Calculated properties

Task: estimate the an independent-particle absorption spectrum (r2SCAN, shifted to HSE06's gap) result for orthorhombic CuBaSbTe3 in Pmn2_1, orthorhombic (remark: 0.48 eV above the gap).
Answer: photon energy at which the absorption coefficient reaches 1 μm⁻¹ 1.55 eV

Task: estimate the isotropic Eliashberg theory in r2SCAN result for cubic AlAgSr in P2_13, cubic.
Answer: T_c obtained from the isotropic Eliashberg equations with the r²SCAN functional 0.0 K

Task: estimate the anisotropic Eliashberg theory in PBEsol result for cubic GaPdSi in F-43m, cubic.
Answer: superconducting transition temperature from anisotropic Eliashberg theory 2.5 K

Q: What does r2SCAN+rVV10 give for hexagonal Co3Ge2Si in P6/mmm, hexagonal?
A: The largest intraband plasma frequency is 8.42 eV and the plasma frequency anisotropy ω_p,max/ω_p,mid is 3.8.

Task: estimate the r2SCAN result for tetragonal CuSrAsN in P4/nmm, tetragonal.
Answer: minimum over directions of the r2SCAN phonon-limited resistivity ρ at 300 K 13.27 micro-ohm cm, ratio of the largest to the smallest principal resistivity calculated with r2SCAN 13.49, Ziman resistivity ρ_e-ph at T = 77 K (r²SCAN) 2.82 micro-ohm cm, phonon-limited TCR at 300 K 0.38 % per K, Drude relaxation time at 300 K (r2SCAN) 16.6 fs and intraband plasma energy at the r2SCAN level 3.92 eV

Task: estimate the derived from perturbation theory for the dielectric response (r2SCAN) result for monoclinic PdTeO3 in C2/m, monoclinic.
Answer: difference between the in-plane principal refractive indices 0.283

Task: estimate the r2SCAN+rVV10 result for tetragonal InBa2O3Br in P4/nmm, tetragonal.
Answer: net magnetic moment μ 0.00 μ_B/atom

Task: estimate the r2SCAN, of the electrons alone, at long wavelengths result for monoclinic LuSbO4 in C2/c, monoclinic.
Answer: optical refractive index 2.041 and optical anisotropy Δn 0.089

Task: estimate the r2SCAN result for AgAlO2 in I-42d.
Answer: density 5.48 g/cm3, decomposition energy (negative if stable) 84 meV atom⁻¹ and cohesive energy per atom 5.13 eV atom⁻¹

Task: estimate the r2SCAN result for orthorhombic MoCaBa3O7 in Cmcm, orthorhombic.
Answer: E_form -2.92 eV atom⁻¹

Q: What does r2SCAN+rVV10 give for tetragonal HgK2O2 in I4/mmm, tetragonal?
A: The total (electronic + ionic) dielectric constant is 5.8.

Task: estimate the HSE06 result for tetragonal LiCsTe in P4/nmm, tetragonal.
Answer: E_form -1.20 eV atom⁻¹

Q: What does r2SCAN give for tetragonal Be2Ni2Mg in I4/mmm, tetragonal?
A: The mean atomic volume is 11.6 Å³ per atom.

Task: estimate the r2SCAN result for NaLaO2 in R-3m.
Answer: mean atomic volume 16.1 Å³ per atom

Q: What does PBEsol give for tetragonal PtAcSi3 in I4mm, tetragonal?
A: The net magnetic moment μ is 0.00 μ_B/atom.

Task: estimate the r2SCAN result for trigonal GaAcSiH in P3m1, trigonal.
Answer: density 7.13 g/cm3, decomposition energy (negative if stable) 63 meV atom⁻¹, cohesive energy per atom 3.88 eV atom⁻¹ and DOS(E_F) 0.39 per eV per atom

Q: What does r2SCAN give for hexagonal MoWSe4 in P-6m2, hexagonal?
A: The mean atomic volume is 24.0 Å³ per atom.

Task: estimate the r2SCAN result for Mg2Zn2Mo5N9 in P3m1.
Answer: net magnetic moment μ 0.00 μ_B/atom

Task: estimate the r2SCAN+rVV10 result for rhombohedral GeAs2Te4 in R-3m, rhombohedral.
Answer: net magnetic moment μ 0.00 μ_B/atom

Q: What does HSE06 give for monoclinic Ta2Hg3F12 in C2/m, monoclinic (remark: without LO-TO splitting)?
A: The maximum zone-center phonon frequency (no LO-TO splitting) is 703 cm^-1.

Q: What does r2SCAN give for Pt2Cu2H in Fd-3m?
A: The E_form is 0.10 eV atom⁻¹.

Task: estimate the HSE06 result for InGaSe2 in R3m.
Answer: calculated minimum direct band gap 1.27 eV

Task: estimate the Boltzmann equation in PET-MAD, on a structure that the potential relaxed and DFT didn't result for monoclinic Sn3Ba2O8 in C2/m, monoclinic (temperature: 300).
Answer: directionally averaged lattice contribution to the thermal conductivity at 300 K (MLFF + BTE) 6.30 W m⁻¹ K⁻¹, phonon thermal conductivity in the direction of highest conductivity at 300 K from Boltzmann transport calculations with an ML potential 7.48 W m⁻¹ K⁻¹, lattice thermal conductivity along the least conductive direction at 300 K (BTE, machine-learned potential) 5.38 W m⁻¹ K⁻¹, κ_ph anisotropy ratio (max/min, 300 K, MLFF + BTE) 1.39, mean phonon thermal conductivity κ_ph at 300 K for isotopically pure material (Boltzmann transport, machine-learned force field) 6.36 W m⁻¹ K⁻¹ and average phonon linewidth as a percentage of frequency at 300 K from a BTE calculation with a machine learning potential (MLP) 1.8 %

Q: What does r2SCAN give for monoclinic Be2LiNa3F8 in C2/c, monoclinic?
A: The E_form is -3.27 eV atom⁻¹.

Q: What does r2SCAN give for monoclinic Lu3TlRb2O6 in C2/m, monoclinic?
A: The net magnetic moment μ is 0.00 μ_B/atom.

Q: What does DD-r2SCANH with spin-orbit coupling give for rhombohedral Al2K2As2O7 in R-3m, rhombohedral?
A: The calculated band gap is 7.65 eV.

Task: estimate the r2SCAN result for cubic AlSc2Li in Fm-3m, cubic.
Answer: net magnetic moment μ 0.00 μ_B/atom

Q: What does r2SCAN give for monoclinic TaHf2YO8 in P2/c, monoclinic?
A: The electron effective mass m* is 2.23 mₑ.

Q: What does PBEsol give for Rb2Ti3O7 in R-3m?
A: The calculated band gap is 2.72 eV.

Task: estimate the HSE06+D3 result for orthorhombic GaSeBr in Pnma, orthorhombic.
Answer: mean atomic volume 26.6 Å³ per atom

Q: What does r2SCAN+rVV10 give for strontium feldspar (SrAl2Si2O8) (remark: without LO-TO splitting)?
A: The maximum zone-center phonon frequency (no LO-TO splitting) is 1105 cm^-1.

Q: What does r2SCAN+rVV10 give for NbP2H in P63/mmc?
A: The calculated minimum direct band gap is 0.52 eV.